formula	system	method	remark	result
β-Si₃N₄(0001) with a mixed termination of 6.0 NH₂ nm⁻² and 6.0 NH nm⁻²	etch step (*N)2(*NH)Si(OH) + H2O(g) → (*N)2Si(OH)2···*NH2 (H2O adding across the Si-N back bond (to *NH), with a neighbouring group of the surface as the proton's relay), 1.50 nm² cell	r2SCAN+rVV10	charges from the smooth valence density	Bader charge of the reacting Si atom at the transition state 3.14 e; Bader charge of the reacting O atom at the transition state -1.48 e
methylated amorphous SiO₂ as a model for SiOCH, with 2.8 Si–CH₃ nm⁻² and 1.4 OH nm⁻²	reaction OctPO3H2 → C8H18O3P* + H* (by O-H scission, opening one of the surface's Si-O bonds; OctPO3H2 = octylphosphonic acid), 2.90 nm² cell	r2SCAN+rVV10	one patch of a glass that a learned potential made; the slab may have a lower form	Bader charge of the reacting Si atom at the transition state 3.22 e; Bader charge of the reacting H atom at the transition state 0.66 e